Simulation summary

RuBr(CO)2⁺ + CO + 2e⁻ channel in electron ionization of gas-phase RuBr(CO)3
functional: r2SCAN-D4//ωB97X-D3(BJ)
remark: not checked against measurements
E_th (thermochemical, 0 K): 10.07 eV

gaseous GeCl3(OEt)⁺, doublet, cation of: trichloro(ethoxy)germane
functional: ωB97X-D3(BJ)
remark: the ion is at best metastable
∠(Cl–Ge–O)_max: 105 °